Computed values

RhMnHf₂, slab cut parallel to the (110) plane, about 9 Å thick, with Ir for the outermost Mn | r2SCAN | density of states within about 0.2 eV of the Fermi level 0.485 states/eV per atom
Sn₄InCu₂Au (P3̄m1, #164) | r2SCAN | density of states within about 0.2 eV of the Fermi level 0.413 states/eV per atom
V5Cr4 (I4/mmm), (110) surface, 6.1 Å film | LDA | density of states within about 0.2 eV of the Fermi level 1.277 states/eV per atom
SnCuCa (P4/nmm, #129) | SOGGA | density of states within about 0.2 eV of the Fermi level 0.493 states/eV per atom
Zn₃Ti (P6₃/mmc, #194), (0001) slab, 10.7 Å film | LDA | density of states within about 0.2 eV of the Fermi level 0.895 states/eV per atom
Ti₂WO₆, slab cut parallel to the (101̄0) plane, about 13 Å thick (on the ordered crystal's own axes), with V for the outermost Ti | PBEsol | density of states within about 0.2 eV of the Fermi level 0.521 states/eV per atom | spin polarisation near the Fermi level 29.13 % | largest spin moment on one atom 1.542 μB
NiCuZnAl (P4mm), (110) surface, 6.1 Å film | LDA (remark: doubtful) | density of states within about 0.2 eV of the Fermi level 0.391 states/eV per atom
Zn₂Hf₃ (P4/mmm, #123), (110) slab, 4.6 Å film | HSE06 | density of states within about 0.2 eV of the Fermi level 0.618 states/eV per atom
NiCaCN (P4/nmm, #129), (100) slab, 5.1 Å film | HSE06 (remark: doubtful) | density of states within about 0.2 eV of the Fermi level 0.353 states/eV per atom
CaMgIn (P-62m), (10-10) surface, 20.7 Å film | vdW-DF2 (remark: doubtful) | density of states within about 0.2 eV of the Fermi level 0.621 states/eV per atom
AgHfGe₂ (P4/nmm, #129) | v2-sregTM | density of states within about 0.2 eV of the Fermi level 0.403 states/eV per atom
VTi₃C₂N₂ (C2/m, #12), (010) slab, 4.5 Å film | PBEsol (remark: doubtful: the average over energy may be far from the value at the Fermi level itself, and can even change the other way) | density of states within about 0.2 eV of the Fermi level 0.464 states/eV per atom
MnNiCu2 (I-4m2) | HSE06 | density of states within about 0.2 eV of the Fermi level 0.247 states/eV per atom | spin polarisation near the Fermi level -7.91 % | largest spin moment on one atom 4.141 μB
Ir₃Sc₄ (R3̄m, #166), (0001) slab, 7.3 Å film | r2SCAN | density of states within about 0.2 eV of the Fermi level 0.588 states/eV per atom
HfYP₂ (R3̄m, #166) | r²SCAN+SOC | density of states within about 0.2 eV of the Fermi level 0.340 states/eV per atom | mean Fermi velocity 7.087 10⁵ m/s
Pd₃Rh₂, slab cut parallel to the (0001) plane, about 11 Å thick ({111} on the underlying cubic axes), with Co for the outermost Rh | PBEsol | density of states within about 0.2 eV of the Fermi level 1.253 states/eV per atom | spin polarisation near the Fermi level -66.13 % | largest spin moment on one atom 2.053 μB
PtVS₄ (C2/m, #12), atomically thin sheet, 2 layers | r²SCAN+D3(BJ) | density of states within about 0.2 eV of the Fermi level 0.223 states/eV per atom | spin polarisation near the Fermi level 58.57 % | largest spin moment on one atom 1.134 μB
Pd₂Ta (Immm, #71) | rev-vdW-DF2 | density of states within about 0.2 eV of the Fermi level 0.589 states/eV per atom | mean Fermi velocity 5.126 10⁵ m/s
IrTa₃Zr₂ (P6₃/mmc, #194), (101̄0) slab, 14.3 Å film | r2SCAN | density of states within about 0.2 eV of the Fermi level 0.946 states/eV per atom
Ga₄NP₂As (P3m1, #156) | HLE17 | density of states within about 0.2 eV of the Fermi level 0.052 states/eV per atom
Ti₂HfC₂N (P3m1, #156), (112̄0) slab, 6.2 Å film | PBEsol | density of states within about 0.2 eV of the Fermi level 0.534 states/eV per atom
In₂PdZr, slab cut parallel to the (001) plane, about 10 Å thick (on the ordered crystal's own axes), with Tl for the outermost In | HSE06 | density of states within about 0.2 eV of the Fermi level 0.433 states/eV per atom
WIr (P4/mmm), (110) surface, 9.7 Å film | r2SCAN | density of states within about 0.2 eV of the Fermi level 0.764 states/eV per atom
MoNb₈ (I4/mmm, #139), (100) slab, 9.8 Å film | r²SCAN+SOC | density of states within about 0.2 eV of the Fermi level 1.076 states/eV per atom
IrBa₃O₆, slab cut parallel to the (010) plane, about 12 Å thick (on the ordered crystal's own axes), with Se for the outermost O | r2SCAN | density of states within about 0.2 eV of the Fermi level 0.311 states/eV per atom | spin polarisation near the Fermi level -99.98 % | largest spin moment on one atom 1.202 μB
Ni3Al (Pmmn), (001) surface, 8.6 Å film | LDA | density of states within about 0.2 eV of the Fermi level 1.270 states/eV per atom
Ni₄Pd, slab cut parallel to the (110) plane, about 8 Å thick ({210} on the underlying cubic axes), with Fe for the outermost Ni | HSE06 | density of states within about 0.2 eV of the Fermi level 0.252 states/eV per atom | spin polarisation near the Fermi level -10.57 % | largest spin moment on one atom 3.465 μB
Cu2MoCl6 (R-3) | rev-vdW-DF2 | density of states within about 0.2 eV of the Fermi level 0.486 states/eV per atom | spin polarisation near the Fermi level 99.99 % | largest spin moment on one atom 1.749 μB
Nb3V3Pt2 (R32), (10-10) surface, 10.1 Å film | r2SCAN | density of states within about 0.2 eV of the Fermi level 1.207 states/eV per atom
GaZnRu₂Sc₄ (R3̄m, #166), (112̄0) slab, 9.1 Å film | HSE06 | density of states within about 0.2 eV of the Fermi level 0.524 states/eV per atom
Mo₃Ti₄, slab cut parallel to the (101̄1) plane, about 11 Å thick ({433} on the underlying cubic axes), with Ta for the outermost Ti | BEEF-vdW | density of states within about 0.2 eV of the Fermi level 1.528 states/eV per atom
Mn2IrN (P-6m2), (11-20) surface, 9.2 Å film | r2SCAN (remark: doubtful: the cells may be in different spin or electronic states, so their differences needn't come from the stated change) | density of states within about 0.2 eV of the Fermi level 0.607 states/eV per atom | spin polarisation near the Fermi level 43.52 %